1. Rb3TaNb2O9 (Cm): PBEsol density ρ 6.385 g/cm3, average nearest-neighbor distance ⟨dNN⟩ 2.087 Å, unit-cell edge length a 5.734 Å, b 17.17 Å, c 4.052 Å, β angle of the conventional unit cell 90.13 deg